1. MoW2SeS5, sheet: GGA-PBE (remark: doubtful) electron affinity (EA) 3.71 eV